Relaxed structures from a DFT study of Cl at the coincidence interface of Cu(111) with Mo(110)

They can include metastable forms and reference structures, such as a clean host or a free molecule. Learned potentials proposed many of the starting structures, and made any amorphous part.

A periodic cell (ClCu119Mo64), relaxed in r2SCAN with the first 36 atoms held:
184
Lattice="0 8.7579 0 -12.641 0 0 0 0.8356 21.565" pbc="T T T"
Mo -6.315 2.21 18.606
Mo -3.156 2.21 18.606
Mo -12.635 2.297 18.583
Mo -9.477 2.297 18.583
Mo -7.895 4.444 18.608
Mo -4.735 4.381 18.596
Mo -1.576 4.444 18.608
Mo -11.056 4.502 18.569
Mo -6.315 6.589 18.606
Mo -3.156 6.589 18.606
Mo -12.635 6.676 18.583
Mo -9.477 6.676 18.583
Mo -7.895 8.823 18.608
Mo -4.735 8.76 18.596
Mo -1.576 8.823 18.608
Mo -11.056 8.881 18.569
Cu -12.337 0.943 20.82
Cu -9.775 0.943 20.82
Cu -4.735 1.408 20.832
Cu -11.056 3.079 20.787
Cu -12.337 5.322 20.82
Cu -9.775 5.322 20.82
Cu -4.735 5.787 20.832
Cu -11.056 7.458 20.787
Cu -7.267 1.236 20.907
Cu -2.204 1.236 20.907
Cu -8.517 3.266 20.888
Cu -0.954 3.266 20.888
Cu -6.01 3.55 20.863
Cu -3.46 3.55 20.863
Cu -7.267 5.615 20.907
Cu -2.204 5.615 20.907
Cu -8.517 7.645 20.888
Cu -0.954 7.645 20.888
Cu -6.01 7.929 20.863
Cu -3.46 7.929 20.863
Cu -12.329 1.736 1.339
Cu -9.789 1.738 1.342
Cu -11.059 3.912 1.324
Cu -12.33 6.115 1.339
Cu -9.788 6.119 1.343
Cu -11.058 8.291 1.323
Cu -7.244 1.841 1.401
Cu -2.239 1.838 1.394
Cu -4.742 1.891 1.385
Cu -8.514 3.975 1.374
Cu -0.965 3.971 1.37
Cu -5.988 4.069 1.397
Cu -3.495 4.066 1.394
Cu -7.244 6.221 1.399
Cu -2.237 6.215 1.393
Cu -4.74 6.269 1.384
Cu -8.514 8.354 1.376
Cu -5.988 8.447 1.395
Cu -3.495 8.446 1.393
Cu -0.965 8.351 1.37
Cu -11.062 1.049 3.392
Cu -8.532 1.079 3.428
Cu -0.954 1.071 3.418
Cu -12.327 3.243 3.398
Cu -9.798 3.249 3.401
Cu -2.223 3.285 3.444
Cu -11.06 5.43 3.388
Cu -8.532 5.458 3.426
Cu -0.955 5.451 3.42
Cu -12.326 7.622 3.396
Cu -9.799 7.629 3.403
Cu -2.224 7.657 3.437
Cu -6.002 1.112 3.466
Cu -3.487 1.11 3.46
Cu -7.266 3.291 3.451
Cu -4.745 3.304 3.464
Cu -6.004 5.495 3.461
Cu -3.487 5.489 3.463
Cu -7.264 7.669 3.454
Cu -4.744 7.684 3.466
Cu -12.309 4.711 5.447
Cu -12.315 0.326 5.462
Cu -9.808 0.335 5.473
Cu -2.209 0.339 5.477
Cu -7.279 0.369 5.513
Cu -4.746 0.389 5.534
Cu -11.06 2.516 5.463
Cu -8.544 2.539 5.485
Cu -0.938 2.526 5.466
Cu -6.013 2.574 5.527
Cu -3.479 2.567 5.513
Cu -9.807 4.712 5.47
Cu -2.207 4.741 5.498
Cu -7.279 4.752 5.509
Cu -4.756 4.772 5.513
Cu -11.062 6.896 5.464
Cu -8.546 6.92 5.486
Cu -3.48 6.948 5.523
Cu -0.94 6.907 5.472
Cu -6.01 6.955 5.531
Cu -12.307 1.756 7.538
Cu -9.814 1.762 7.543
Cu -2.186 1.792 7.49
Cu -8.561 3.993 7.538
Cu -0.907 3.974 7.49
Cu -3.499 4.079 7.529
Cu -12.314 6.132 7.535
Cu -9.82 6.14 7.543
Cu -0.923 8.348 7.521
Cu -8.562 8.371 7.543
Cu -7.29 1.853 7.563
Cu -4.744 1.91 7.594
Cu -11.063 3.937 7.553
Cu -6.023 4.088 7.584
Cu -7.295 6.239 7.562
Cu -2.201 6.212 7.557
Cu -4.752 6.276 7.597
Cu -11.062 8.311 7.554
Cu -3.478 8.443 7.585
Cu -6.017 8.463 7.589
Cu -0.872 0.96 9.579
Cu -8.512 1.065 9.606
Cu -3.464 1.277 9.631
Cu -9.748 3.13 9.648
Cu -7.296 3.419 9.626
Cu -0.934 5.426 9.589
Cu -8.53 5.454 9.6
Cu -9.774 7.507 9.646
Cu -7.278 7.799 9.623
Cu -2.191 7.767 9.616
Cu -11.028 0.874 9.684
Cu -6.012 1.372 9.689
Cu -12.244 3.089 9.657
Cu -4.83 3.612 9.715
Cu -11.05 5.255 9.685
Cu -6.036 5.748 9.691
Cu -3.528 5.823 9.681
Cu -12.31 7.463 9.661
Cu -4.769 7.991 9.722
Cl -2.276 3.397 9.927
Mo -7.884 2.236 11.909
Mo -1.56 2.207 11.937
Mo -11.025 2.3 11.922
Mo -6.306 4.389 11.937
Mo -9.443 4.465 11.907
Mo -7.877 6.618 11.908
Mo -4.724 6.574 11.944
Mo -1.538 6.634 11.913
Mo -11.021 6.677 11.918
Mo -12.614 8.849 11.906
Mo -9.455 8.843 11.911
Mo -6.304 8.771 11.929
Mo -3.144 8.772 11.933
Mo -4.738 2.176 11.973
Mo -3.137 4.444 11.976
Mo -12.568 4.494 11.958
Mo -6.303 2.223 14.147
Mo -3.139 2.224 14.148
Mo -12.623 2.263 14.134
Mo -9.462 2.267 14.133
Mo -7.882 4.433 14.138
Mo -1.564 4.437 14.143
Mo -11.045 4.468 14.13
Mo -9.462 6.645 14.135
Mo -12.625 6.658 14.142
Mo -11.043 8.845 14.133
Mo -7.883 8.813 14.14
Mo -1.562 8.812 14.144
Mo -4.728 4.411 14.158
Mo -6.306 6.605 14.15
Mo -3.145 6.608 14.156
Mo -4.723 8.779 14.157
Mo -7.887 2.249 16.383
Mo -4.729 2.217 16.39
Mo -11.045 2.285 16.369
Mo -1.564 2.252 16.381
Mo -6.308 4.415 16.389
Mo -3.146 4.417 16.388
Mo -12.626 4.464 16.373
Mo -9.462 4.464 16.374
Mo -7.886 6.63 16.381
Mo -4.726 6.596 16.391
Mo -1.568 6.63 16.383
Mo -11.048 6.663 16.369
Mo -12.628 8.844 16.375
Mo -9.466 8.841 16.373
Mo -6.308 8.796 16.387
Mo -3.143 8.798 16.39

A periodic cell (ClCu119Mo64), relaxed in r2SCAN with the first 36 atoms held:
184
Lattice="0 8.7579 0 -12.641 0 0 0 0.8356 21.565" pbc="T T T"
Mo -6.315 2.21 18.606
Mo -3.156 2.21 18.606
Mo -12.635 2.297 18.583
Mo -9.477 2.297 18.583
Mo -7.895 4.444 18.608
Mo -4.735 4.381 18.596
Mo -1.576 4.444 18.608
Mo -11.056 4.502 18.569
Mo -6.315 6.589 18.606
Mo -3.156 6.589 18.606
Mo -12.635 6.676 18.583
Mo -9.477 6.676 18.583
Mo -7.895 8.823 18.608
Mo -4.735 8.76 18.596
Mo -1.576 8.823 18.608
Mo -11.056 8.881 18.569
Cu -12.337 0.943 20.82
Cu -9.775 0.943 20.82
Cu -4.735 1.408 20.832
Cu -11.056 3.079 20.787
Cu -12.337 5.322 20.82
Cu -9.775 5.322 20.82
Cu -4.735 5.787 20.832
Cu -11.056 7.458 20.787
Cu -7.267 1.236 20.907
Cu -2.204 1.236 20.907
Cu -8.517 3.266 20.888
Cu -0.954 3.266 20.888
Cu -6.01 3.55 20.863
Cu -3.46 3.55 20.863
Cu -7.267 5.615 20.907
Cu -2.204 5.615 20.907
Cu -8.517 7.645 20.888
Cu -0.954 7.645 20.888
Cu -6.01 7.929 20.863
Cu -3.46 7.929 20.863
Cu -12.319 1.74 1.339
Cu -9.779 1.742 1.341
Cu -11.05 3.914 1.322
Cu -12.32 6.12 1.339
Cu -9.778 6.121 1.34
Cu -11.049 8.294 1.323
Cu -7.231 1.845 1.397
Cu -2.227 1.843 1.397
Cu -4.73 1.896 1.386
Cu -8.501 3.979 1.373
Cu -0.954 3.974 1.368
Cu -5.976 4.074 1.394
Cu -3.482 4.071 1.394
Cu -7.232 6.224 1.399
Cu -2.228 6.223 1.396
Cu -4.73 6.275 1.384
Cu -8.503 8.357 1.374
Cu -3.484 8.45 1.396
Cu -0.955 8.355 1.37
Cu -5.976 8.451 1.397
Cu -11.042 1.054 3.39
Cu -8.509 1.085 3.423
Cu -0.935 1.08 3.419
Cu -12.307 3.251 3.396
Cu -9.773 3.256 3.393
Cu -2.203 3.294 3.448
Cu -11.04 5.433 3.388
Cu -8.51 5.465 3.425
Cu -0.935 5.455 3.412
Cu -12.306 7.628 3.397
Cu -9.777 7.632 3.4
Cu -2.203 7.672 3.449
Cu -5.981 1.122 3.465
Cu -3.467 1.119 3.463
Cu -7.243 3.297 3.451
Cu -4.728 3.317 3.461
Cu -5.98 5.501 3.465
Cu -3.467 5.5 3.464
Cu -7.244 7.676 3.453
Cu -4.724 7.692 3.469
Cu -11.017 2.529 5.439
Cu -12.284 0.332 5.453
Cu -9.771 0.338 5.468
Cu -7.245 0.377 5.509
Cu -4.716 0.402 5.534
Cu -2.182 0.377 5.497
Cu -8.512 2.543 5.485
Cu -0.911 2.545 5.47
Cu -5.98 2.588 5.527
Cu -3.463 2.593 5.503
Cu -12.286 4.716 5.457
Cu -9.771 4.719 5.467
Cu -7.248 4.758 5.508
Cu -4.715 4.785 5.534
Cu -2.182 4.758 5.503
Cu -11.025 6.899 5.459
Cu -8.513 6.925 5.486
Cu -0.911 6.903 5.457
Cu -5.979 6.963 5.532
Cu -3.449 6.965 5.531
Cu -12.249 1.778 7.472
Cu -9.771 1.762 7.549
Cu -2.192 1.884 7.507
Cu -11.016 3.948 7.536
Cu -8.517 3.985 7.544
Cu -0.89 4 7.53
Cu -12.266 6.148 7.524
Cu -9.766 6.14 7.546
Cu -0.882 8.349 7.474
Cu -8.512 8.367 7.543
Cu -7.246 1.854 7.557
Cu -4.71 1.924 7.596
Cu -5.979 4.095 7.587
Cu -3.445 4.1 7.579
Cu -7.248 6.233 7.562
Cu -2.162 6.243 7.564
Cu -4.705 6.3 7.605
Cu -11.014 8.321 7.55
Cu -5.971 8.467 7.587
Cu -3.432 8.484 7.591
Cu -8.425 1.033 9.614
Cu -12.25 3.189 9.6
Cu -7.215 3.381 9.616
Cu -2.219 3.53 9.609
Cu -8.452 5.408 9.61
Cu -0.889 5.47 9.602
Cu -12.2 7.433 9.631
Cu -7.198 7.75 9.614
Cu -2.142 7.796 9.6
Cu -10.893 0.869 9.69
Cu -5.975 1.332 9.674
Cu -3.481 1.399 9.689
Cu -9.714 3.096 9.663
Cu -4.705 3.605 9.716
Cu -10.965 5.247 9.684
Cu -5.959 5.711 9.674
Cu -3.427 5.778 9.701
Cu -9.694 7.477 9.664
Cu -4.679 7.984 9.719
Cl -0.838 1.105 9.915
Mo -7.884 2.247 11.91
Mo -4.744 2.187 11.947
Mo -1.57 2.275 11.943
Mo -6.316 4.4 11.929
Mo -3.156 4.392 11.927
Mo -12.621 4.467 11.91
Mo -9.464 4.472 11.909
Mo -7.894 6.623 11.906
Mo -4.745 6.567 11.945
Mo -1.586 6.605 11.918
Mo -11.049 6.669 11.917
Mo -6.325 8.777 11.925
Mo -9.462 8.855 11.918
Mo -11.022 2.308 11.956
Mo -3.192 8.746 11.972
Mo -12.634 8.798 11.954
Mo -6.315 2.224 14.146
Mo -3.157 2.228 14.149
Mo -12.639 2.264 14.134
Mo -9.476 2.27 14.133
Mo -7.895 4.436 14.14
Mo -1.577 4.434 14.145
Mo -11.056 4.472 14.138
Mo -12.635 6.639 14.142
Mo -9.473 6.644 14.136
Mo -6.316 6.605 14.148
Mo -11.05 8.838 14.139
Mo -7.895 8.816 14.138
Mo -1.573 8.808 14.145
Mo -4.736 4.405 14.154
Mo -3.155 6.592 14.157
Mo -4.735 8.783 14.15
Mo -4.734 2.215 16.389
Mo -11.051 2.284 16.369
Mo -7.891 2.251 16.383
Mo -1.574 2.25 16.382
Mo -6.314 4.417 16.385
Mo -3.152 4.414 16.391
Mo -12.637 4.46 16.373
Mo -9.473 4.463 16.374
Mo -7.893 6.629 16.382
Mo -4.734 6.596 16.388
Mo -1.571 6.629 16.385
Mo -11.053 6.661 16.371
Mo -12.633 8.842 16.372
Mo -9.47 8.844 16.373
Mo -6.315 8.794 16.388
Mo -3.155 8.795 16.389

A periodic cell (ClCu119Mo64), relaxed in r2SCAN with the first 36 atoms held:
184
Lattice="0 8.7579 0 -12.641 0 0 0 0.8356 21.565" pbc="T T T"
Mo -6.315 2.21 18.606
Mo -3.156 2.21 18.606
Mo -12.635 2.297 18.583
Mo -9.477 2.297 18.583
Mo -7.895 4.444 18.608
Mo -4.735 4.381 18.596
Mo -1.576 4.444 18.608
Mo -11.056 4.502 18.569
Mo -6.315 6.589 18.606
Mo -3.156 6.589 18.606
Mo -12.635 6.676 18.583
Mo -9.477 6.676 18.583
Mo -7.895 8.823 18.608
Mo -4.735 8.76 18.596
Mo -1.576 8.823 18.608
Mo -11.056 8.881 18.569
Cu -12.337 0.943 20.82
Cu -9.775 0.943 20.82
Cu -4.735 1.408 20.832
Cu -11.056 3.079 20.787
Cu -12.337 5.322 20.82
Cu -9.775 5.322 20.82
Cu -4.735 5.787 20.832
Cu -11.056 7.458 20.787
Cu -7.267 1.236 20.907
Cu -2.204 1.236 20.907
Cu -8.517 3.266 20.888
Cu -0.954 3.266 20.888
Cu -6.01 3.55 20.863
Cu -3.46 3.55 20.863
Cu -7.267 5.615 20.907
Cu -2.204 5.615 20.907
Cu -8.517 7.645 20.888
Cu -0.954 7.645 20.888
Cu -6.01 7.929 20.863
Cu -3.46 7.929 20.863
Cu -12.328 1.736 1.336
Cu -9.787 1.738 1.34
Cu -11.057 3.912 1.32
Cu -12.328 6.112 1.336
Cu -9.786 6.116 1.339
Cu -11.056 8.289 1.322
Cu -7.24 1.844 1.399
Cu -2.238 1.839 1.395
Cu -4.742 1.894 1.386
Cu -8.507 3.978 1.369
Cu -0.964 3.972 1.368
Cu -5.986 4.072 1.398
Cu -3.499 4.072 1.389
Cu -7.24 6.224 1.4
Cu -2.239 6.22 1.394
Cu -4.742 6.275 1.387
Cu -8.512 8.354 1.376
Cu -3.493 8.447 1.398
Cu -0.964 8.35 1.369
Cu -5.986 8.451 1.399
Cu -11.056 1.04 3.385
Cu -8.524 1.076 3.423
Cu -0.956 1.069 3.414
Cu -12.324 3.243 3.389
Cu -9.78 3.251 3.379
Cu -2.236 3.292 3.425
Cu -11.057 5.424 3.393
Cu -0.954 5.448 3.418
Cu -8.524 5.457 3.425
Cu -12.322 7.603 3.384
Cu -9.792 7.619 3.401
Cu -2.221 7.662 3.45
Cu -5.998 1.118 3.469
Cu -3.488 1.112 3.463
Cu -7.257 3.293 3.452
Cu -4.742 3.311 3.47
Cu -5.997 5.498 3.468
Cu -3.486 5.495 3.463
Cu -7.259 7.671 3.456
Cu -4.742 7.689 3.472
Cu -12.317 0.286 5.404
Cu -11.022 2.53 5.394
Cu -0.976 2.555 5.418
Cu -9.79 0.321 5.466
Cu -7.266 0.367 5.512
Cu -4.742 0.393 5.536
Cu -2.214 0.366 5.503
Cu -8.526 2.537 5.48
Cu -6.002 2.579 5.531
Cu -3.482 2.58 5.523
Cu -12.315 4.711 5.463
Cu -9.793 4.709 5.466
Cu -7.265 4.748 5.513
Cu -2.215 4.749 5.495
Cu -4.744 4.777 5.537
Cu -11.053 6.891 5.473
Cu -8.53 6.909 5.487
Cu -0.941 6.908 5.48
Cu -6.004 6.958 5.538
Cu -3.48 6.953 5.528
Cu -9.722 1.759 7.541
Cu -0.975 4.045 7.528
Cu -0.951 8.303 7.544
Cu -8.533 8.353 7.547
Cl -12.245 1.745 7.643
Cu -7.26 1.847 7.567
Cu -4.758 1.908 7.606
Cu -2.268 1.854 7.561
Cu -11.017 3.994 7.55
Cu -8.537 3.978 7.551
Cu -6.004 4.085 7.595
Cu -3.482 4.081 7.593
Cu -12.304 6.133 7.561
Cu -9.779 6.126 7.554
Cu -7.272 6.222 7.572
Cu -2.218 6.221 7.563
Cu -4.74 6.286 7.61
Cu -11.01 8.243 7.585
Cu -6.001 8.457 7.596
Cu -3.474 8.459 7.59
Cu -8.497 1.038 9.614
Cu -7.248 3.384 9.629
Cu -2.232 3.367 9.626
Cu -8.498 5.411 9.62
Cu -0.973 5.392 9.619
Cu -2.223 7.727 9.611
Cu -7.251 7.762 9.627
Cu -1.02 0.999 9.702
Cu -6.004 1.322 9.691
Cu -3.485 1.313 9.678
Cu -12.356 3.104 9.735
Cu -9.75 3.104 9.685
Cu -4.74 3.563 9.72
Cu -11.05 5.234 9.703
Cu -6.003 5.703 9.69
Cu -3.476 5.689 9.686
Cu -12.349 7.458 9.691
Cu -9.756 7.462 9.671
Cu -4.737 7.937 9.716
Cu -11.003 0.807 9.818
Mo -7.876 2.241 11.918
Mo -4.719 2.185 11.948
Mo -1.56 2.251 11.924
Mo -6.3 4.386 11.935
Mo -3.145 4.393 11.938
Mo -12.614 4.48 11.917
Mo -9.459 4.475 11.923
Mo -7.88 6.616 11.913
Mo -4.721 6.565 11.948
Mo -1.562 6.621 11.913
Mo -11.036 6.678 11.933
Mo -12.616 8.842 11.942
Mo -9.448 8.844 11.926
Mo -6.301 8.765 11.931
Mo -3.139 8.766 11.933
Mo -11.03 2.305 11.952
Mo -6.307 2.221 14.148
Mo -12.628 2.272 14.14
Mo -9.461 2.271 14.142
Mo -7.886 4.435 14.142
Mo -1.565 4.44 14.141
Mo -11.048 4.473 14.142
Mo -12.629 6.646 14.142
Mo -9.464 6.647 14.141
Mo -6.307 6.6 14.148
Mo -3.144 6.601 14.149
Mo -11.043 8.846 14.143
Mo -7.884 8.813 14.141
Mo -1.567 8.814 14.142
Mo -3.148 2.224 14.153
Mo -4.725 4.402 14.153
Mo -4.725 8.781 14.151
Mo -4.728 2.215 16.387
Mo -11.048 2.285 16.37
Mo -7.887 2.25 16.382
Mo -1.569 2.252 16.383
Mo -6.308 4.415 16.386
Mo -3.147 4.417 16.388
Mo -12.631 4.465 16.377
Mo -9.467 4.464 16.376
Mo -7.887 6.63 16.384
Mo -4.729 6.596 16.387
Mo -1.57 6.631 16.384
Mo -11.049 6.664 16.372
Mo -12.63 8.844 16.375
Mo -9.467 8.842 16.375
Mo -6.308 8.793 16.387
Mo -3.148 8.796 16.388

A periodic cell (ClCu120Mo64), relaxed in r2SCAN with the first 36 atoms held:
185
Lattice="0 8.7579 0 -12.641 0 0 0 0.8356 21.565" pbc="T T T"
Mo -6.315 2.21 18.606
Mo -3.156 2.21 18.606
Mo -12.635 2.297 18.583
Mo -9.477 2.297 18.583
Mo -7.895 4.444 18.608
Mo -4.735 4.381 18.596
Mo -1.576 4.444 18.608
Mo -11.056 4.502 18.569
Mo -6.315 6.589 18.606
Mo -3.156 6.589 18.606
Mo -12.635 6.676 18.583
Mo -9.477 6.676 18.583
Mo -7.895 8.823 18.608
Mo -4.735 8.76 18.596
Mo -1.576 8.823 18.608
Mo -11.056 8.881 18.569
Cu -12.337 0.943 20.82
Cu -9.775 0.943 20.82
Cu -4.735 1.408 20.832
Cu -11.056 3.079 20.787
Cu -12.337 5.322 20.82
Cu -9.775 5.322 20.82
Cu -4.735 5.787 20.832
Cu -11.056 7.458 20.787
Cu -7.267 1.236 20.907
Cu -2.204 1.236 20.907
Cu -8.517 3.266 20.888
Cu -0.954 3.266 20.888
Cu -6.01 3.55 20.863
Cu -3.46 3.55 20.863
Cu -7.267 5.615 20.907
Cu -2.204 5.615 20.907
Cu -8.517 7.645 20.888
Cu -0.954 7.645 20.888
Cu -6.01 7.929 20.863
Cu -3.46 7.929 20.863
Cu -12.326 1.753 1.33
Cu -9.784 1.754 1.331
Cu -11.055 3.926 1.307
Cu -12.328 6.135 1.321
Cu -9.782 6.135 1.322
Cu -11.055 8.307 1.305
Cu -7.236 1.867 1.394
Cu -4.735 1.925 1.385
Cu -2.233 1.866 1.394
Cu -8.505 3.993 1.362
Cu -0.965 3.994 1.362
Cu -5.98 4.096 1.398
Cu -3.491 4.096 1.397
Cu -7.23 6.246 1.386
Cu -2.24 6.246 1.385
Cu -4.735 6.3 1.384
Cu -8.504 8.377 1.359
Cu -0.966 8.377 1.358
Cu -5.976 8.481 1.383
Cu -3.495 8.48 1.382
Cu -11.055 5.459 3.344
Cu -11.055 1.07 3.366
Cu -8.518 1.116 3.411
Cu -0.95 1.114 3.412
Cu -12.323 3.273 3.367
Cu -9.786 3.274 3.366
Cu -7.251 3.335 3.448
Cu -2.217 3.334 3.449
Cu -8.51 5.497 3.388
Cu -0.959 5.496 3.389
Cu -12.328 7.663 3.358
Cu -9.781 7.663 3.358
Cu -7.233 7.726 3.418
Cu -2.235 7.725 3.419
Cu -5.987 1.173 3.459
Cu -3.481 1.173 3.46
Cu -4.734 3.363 3.477
Cu -5.986 5.545 3.465
Cu -3.481 5.545 3.466
Cu -4.734 7.747 3.456
Cu -12.313 0.37 5.437
Cu -9.789 0.369 5.437
Cu -11.051 2.545 5.4
Cu -12.319 4.755 5.386
Cu -9.784 4.755 5.387
Cu -11.051 6.95 5.371
Cu -8.484 6.993 5.4
Cu -0.978 6.995 5.399
Cu -7.248 0.448 5.494
Cu -2.213 0.449 5.493
Cu -4.731 0.479 5.53
Cu -8.529 2.591 5.466
Cu -0.932 2.591 5.466
Cu -5.993 2.652 5.541
Cu -3.468 2.652 5.54
Cu -7.256 4.815 5.5
Cu -2.205 4.816 5.499
Cu -5.977 7.036 5.517
Cu -3.484 7.037 5.516
Cu -4.73 4.847 5.551
Cu -12.397 6.262 7.336
Cu -9.704 6.261 7.338
Cu -11.05 3.982 7.413
Cu -12.296 1.801 7.487
Cu -9.803 1.8 7.485
Cu -8.533 4.075 7.499
Cu -0.925 4.076 7.501
Cu -7.227 6.32 7.531
Cu -2.233 6.321 7.532
Cu -11.05 8.363 7.509
Cu -8.51 8.451 7.498
Cu -0.949 8.453 7.5
Cu -7.271 1.939 7.57
Cu -2.188 1.939 7.57
Cu -4.73 1.991 7.626
Cu -5.995 4.158 7.61
Cu -3.464 4.158 7.612
Cu -4.73 6.366 7.627
Cu -5.986 8.554 7.585
Cu -3.475 8.554 7.586
Cu -11.053 5.682 9.121
Cu -12.411 3.155 9.496
Cu -9.687 3.155 9.493
Cu -8.49 5.563 9.525
Cu -0.969 5.562 9.526
Cu -11.05 1.002 9.641
Cu -8.503 1.109 9.593
Cu -0.954 1.108 9.595
Cu -12.362 7.652 9.583
Cu -9.739 7.651 9.58
Cu -7.244 7.846 9.603
Cu -2.213 7.844 9.603
Cu -6.008 1.397 9.695
Cu -3.447 1.398 9.693
Cu -7.268 3.488 9.656
Cu -2.187 3.488 9.658
Cu -4.727 3.621 9.736
Cu -5.999 5.765 9.712
Cu -3.457 5.765 9.711
Cu -4.727 8.01 9.72
Cl -11.047 4.455 10.876
Mo -7.798 2.168 11.915
Mo -1.653 2.169 11.915
Mo -7.826 6.638 11.892
Mo -1.623 6.64 11.894
Mo -11.043 6.698 11.901
Mo -12.626 8.84 11.886
Mo -9.47 8.84 11.884
Mo -6.287 8.763 11.941
Mo -3.165 8.766 11.94
Mo -11.048 2.224 11.996
Mo -4.724 2.174 11.953
Mo -9.054 4.412 11.989
Mo -6.238 4.392 11.974
Mo -3.212 4.396 11.976
Mo -0.395 4.413 11.994
Mo -4.726 6.587 11.961
Mo -12.637 2.25 14.141
Mo -9.464 2.251 14.139
Mo -11.052 4.457 14.149
Mo -12.633 6.625 14.111
Mo -9.469 6.626 14.109
Mo -11.051 8.819 14.13
Mo -7.896 8.795 14.144
Mo -1.564 8.796 14.145
Mo -6.304 2.203 14.171
Mo -3.156 2.204 14.171
Mo -7.848 4.425 14.209
Mo -4.732 4.397 14.19
Mo -1.614 4.424 14.209
Mo -6.305 6.605 14.17
Mo -3.155 6.605 14.17
Mo -4.73 8.775 14.177
Mo -7.893 2.235 16.395
Mo -4.73 2.207 16.407
Mo -1.57 2.237 16.397
Mo -11.052 2.27 16.363
Mo -6.309 4.409 16.413
Mo -3.153 4.41 16.415
Mo -12.627 4.458 16.378
Mo -9.473 4.457 16.377
Mo -7.897 6.628 16.394
Mo -4.73 6.593 16.408
Mo -1.564 6.629 16.394
Mo -11.052 6.658 16.359
Mo -12.628 8.831 16.369
Mo -9.474 8.83 16.367
Mo -6.316 8.789 16.4
Mo -3.146 8.791 16.4
